formula  system  functional  remark  wave number (harmonic) [cm^-1]
α-cristobalite SiO2(101) with 4.9 single silanols per nm²  loss peak (mostly the O-H stretch of hydrogen-bonded OH bonded to Si) in the infrared difference spectrum (after less before, reacting groups only, field normal to the surface, 20 cm-1 line width) of the step O-MoCl4* + SiH4 → O-MoHCl3* + SiH3Cl (earlier: MoCl5 binds at O-H and loses Cl as HCl), 1.6 nm² cell  r2SCAN+rVV10  such values missed their lab check in r2SCAN+rVV10; noisy force constants; the product may have lower forms  3635